formula, space group, method, remark, result
triclinic Ba₃Si₂B₆O₁₆, No. 2, G0W0 with the Bethe-Salpeter equation (from r2SCAN), -, calculated optical gap by G0W0 and the Bethe-Salpeter equation 7.24 eV; energy of the lowest direct exciton by G0W0 and the Bethe-Salpeter equation 7.33 eV; calculated binding energy of the exciton that the optical gap counts 1.43 eV
TmCo2ScO6, Pmn21, PBE, 4f moments left out, net moment 0.0 μB/atom